{"compound": "Cu2Co4Nb3Ti", "space_group": "Amm2", "method": "vdW-DF2", "remark": "doubtful: it includes the strain energy of another functional's geometry", "mixing enthalpy with respect to P4/mbm Ti2Co2Cu and P4/mbm Nb2Co2Cu [meV/atom]": 5.712}